compound  symmetry  case  experiment  functional  remark  result
Ba2LaNbO6  C2/m  -  -  HSE06@PBE  -  theoretical band gap E_g 4.98 eV
LiFeN  P63mc  -  -  PET-OMat-S (machine-learned potential)  -  elastic stiffness coefficient c44 20.25 GPa; Poisson's ratio from the Hill-averaged bulk and shear moduli 0.303; speed of sound (longitudinal, polycrystalline) 5.494 km s⁻¹; v_t (polycrystal) 2.919 km s⁻¹; Debye temperature derived from elastic moduli 440.5 K
rutile VO₂ (001)  P4₂/mnm  4.3 Å film  -  DFT-PBE  -  density of states within about 0.2 eV of the Fermi energy 0.335 states/eV per atom; spin polarization near E_F 98.05 %; highest spin moment of any atom 0.644 μB
W  Im-3m  -  a = 3.16 Å (bcc, 298 K)  DFT-PBE  -  cell length a 3.183 Å
GaAlAsSb  P3m1  (11-20) surface, 8.3 Å film  -  HSE06@PBE  -  CBM depth below vacuum 3.76 eV
wurtzite MgO (112̄0)  P6₃mc  9.9 Å film  MgO (Fm-3m): ionisation energy = 6.7 eV (MIES)  r2SCAN+rVV10  -  ionization energy 5.95 eV
CoVP2  P63/mmc  -  -  MACE-MPA-0 (machine-learned potential)  without LO-TO splitting  highest optical phonon frequency at Γ 365 1/cm
TiBiScRuO₆  R3  -  -  DFT-PBE  -  theoretical band gap E_g 1.09 eV
MgGeO₃ (001)  C2/m  11.9 Å film  -  rigid-ion Morse (force field)  -  surface energy per unit area 1.13 J/m2
Sn2STe  R-3m  (11-20) surface, 8.5 Å film  -  hybrid DFT (HSE06)  -  theoretical direct gap E_g,dir 1.153 eV
PbSb₂O₆ (112̄0)  P3̄1m  10.8 Å film  -  DFT (r2SCAN)  doubtful: it includes the strain energy of another functional's geometry  surface energy per unit area 1.16 J/m2
C  Fd-3m  F substituting for C, 1 in 32  -  WC  -  net spin magnetization integrated over the cell 1 μB; highest spin moment of any atom 0.109 μB